Formula, Case, Theory, Remark, Closest Ru···Ru contact within the cluster [Å], Minimum distance to surface Si atoms [Å], Hirshfeld net spin population N↑ − N↓ of the cluster [Bohr magnetons], "Metal–support adhesion energy of the whole cluster, with the free cluster held in its adsorbed shape (positive if bound) [eV]"
"a 4-atom Ru cluster on Si(111), with one CH3 on each top Si atom", lowest flat-lying form, r2SCAN+rVV10, may include a change of the surface itself; an atom lies within the surface; the lowest form lies wholly beneath the top layer; the flat form isn't level, 2.75, 2.31, 0.0, 18.01